Simulation summary

crystal; system; functional; remark; Burstein–Moss shift of the undoped host at the same electron concentration in the rigid-band approximation [eV]; m*_e,opt of the undoped host in the RBA at matched carrier density [mₑ]; unscreened free-carrier plasma energy from rigid filling of the undoped host's conduction bands to the same electron concentration [eV]
heavily molybdenum-doped ZnO (P63mc, 2.78% of the zinc replaced, 1.2×10²¹ dopant atoms/cm³); periodic array of neutral dopants, at the undoped r2SCAN lattice, site symmetry 3m, no spin-orbit coupling; DFT (r2SCAN); the same calculation in HSE06 missed its lab check; 1.891; 0.566; 2.39